Computed values

Crystal; Functional; Remark; Minimum energy thermochemically required for the reaction at 0 K [eV]
electron-attachment-induced CO loss from gas-phase RuI2(CO)2 giving RuI2(CO)⁻; r2SCAN-D4//ωB97X-D3(BJ); not checked against measurements; -1.11